Simulation summary

r²SCAN+D3(BJ) gives a 2D sheet of 2H beta-GaSe (layer number N = 1) a formation energy of -0.6 eV per atom.

MACE-MPA-0 (machine-learned potential) predicts that Pb2Si2Ge3C [Fmm2] has a formation energy of 0.3 eV per atom.

r²SCAN+rVV10 gives a 2D sheet of BiTeI [P3m1] (layer number N = 1) a formation energy of -0.5 eV per atom.

PBE+D3(BJ) predicts that PbSb2O6-type CaSb2O6 [P-31m] (remark: doubtful: it includes the strain energy of another functional's geometry) has a formation energy of -1.7 eV per atom.

r²SCAN gives ScInN2 [Cm] a formation energy of -1.1 eV per atom.

GGA-PBEsol gives Ta4CrW3N8 [P3m1] a formation energy of -0.9 eV per atom.

MACE-MPA-0+D3(BJ) (machine-learned potential) gives a 2D sheet of Sn2S3Se [Cm] (layer number N = 1) a formation energy of -0.4 eV per atom.

MACE-MPA-0 (machine-learned potential) gives Zr2N [P42/mnm] a formation energy of -1.3 eV per atom.

GGA-PBEsol gives WMoO6 [Pmc2_1] (remark: doubtful: it includes the strain energy of another functional's geometry) a formation energy of -2.0 eV per atom.

GGA-PBEsol predicts that NaLaO2 [I4_1/amd] has a formation energy of -2.7 eV per atom.

optB88-vdW gives a 2D sheet of Zn2NCl [R3m] (layer number N = 1) (remark: doubtful: it includes the strain energy of another functional's geometry) a formation energy of -0.4 eV per atom.

r²SCAN+D3(BJ)-ATM predicts that Sb4S3Te3 [Cm] (remark: doubtful: it includes the strain energy of another functional's geometry) has a formation energy of -0.2 eV per atom.

PET-OMat-S (machine-learned potential) gives ReFe3 [P6_3/mmc] a formation energy of 0.0 eV per atom.

In experiments on BN (R3m), the formation enthalpy is -247.6 kJ/mol (r-BN (rhombohedral), 298 K, derived from measured w-BN to r-BN transformation enthalpy, transformation enthalpy calorimetry). r²SCAN+rVV10 predicts that r-BN [R3m] (remark: doubtful: it includes the strain energy of another functional's geometry) has a formation energy of -1.5 eV per atom.

GGA-PBEsol gives Cs2NO8I [I-4m2] (remark: doubtful: it includes the strain energy of another functional's geometry) a formation energy of -0.5 eV per atom.

PET-OMat-S (machine-learned potential) predicts that VTaC2 [P-6] has a formation energy of -0.1 eV per atom.

PW91 gives Ge3Si3N8 [Pm] (remark: doubtful: it includes the strain energy of another functional's geometry) a formation energy of -0.6 eV per atom.

DFT-LDA predicts that PbGeSSe [Pmn2_1] (remark: doubtful: it includes the strain energy of another functional's geometry) has a formation energy of -0.4 eV per atom.

vdW-DF-cx gives Al7P3SbAs3 [P1] (remark: doubtful: it includes the strain energy of another functional's geometry) a formation energy of -0.5 eV per atom.

DFT-LDA gives Ti4C2Te3Se [Amm2] (remark: doubtful: it includes the strain energy of another functional's geometry) a formation energy of -0.5 eV per atom.

Measurements on HfSiO4 (I41/amd) find a formation enthalpy of -2050.6 kJ/mol, or -3.5422 eV/atom (hafnon (zircon structure), 298 K, drop solution calorimetry). MACE-MPA-0+D3(BJ) (machine-learned potential) gives HfSiO4 [I41/amd] a formation energy of -3.4 eV per atom.

PET-MAD-S 1.6+D3(BJ) (machine-learned potential) gives Bi3SbTe6 [Cm] a formation energy of -0.3 eV per atom.

DFT-LDA predicts that Zr2CN [C2/m] has a formation energy of -1.4 eV per atom.

rVV10 gives a 2D sheet of BaSrHf2Se12 (remark: doubtful: it includes the strain energy of another functional's geometry) a formation energy of -0.7 eV per atom.

DFT-LDA predicts that CoNiAsP [Pmm2] has a formation energy of -0.4 eV per atom.

r²SCAN predicts that GaInO3 [Cm] (remark: doubtful: it includes the strain energy of another functional's geometry) has a formation energy of -1.8 eV per atom.

GGA-PBEsol gives Li2BaGa2 [I4/mmm] a formation energy of -0.3 eV per atom.

GGA-PBEsol gives In4GaP2Sb3 [Cm] a formation energy of -0.1 eV per atom.

GGA-PBEsol predicts that MgGa2O4 [R3m] has a formation energy of -2.2 eV per atom.

GGA-PBEsol predicts that PbCdF4 [R-3m] (remark: doubtful: it includes the strain energy of another functional's geometry) has a formation energy of -2.2 eV per atom.

GGA-PBE gives Mg4Zn4Te5Se3 [Pm] a formation energy of -0.7 eV per atom.

PET-OMAD-S (machine-learned potential) gives Sn4Ge10SiC [Pm] a formation energy of 0.2 eV per atom.